Calculated properties

Within r²SCAN+rVV10, initially unmodified, bare monoclinic HfO₂(-111) in which 5.3 O per square nanometre have each given way to 2 F (lateral cell area of 1.31 nm²) (remark: from a provisional projection) is found to have an average ICOHP of the F-Hf bonds for added F coordinated to 2 Hf of -3.94 eV and a mean fluorine–hafnium bond order (ICOBI) for added fluorine bound to 2 Hf of 0.41.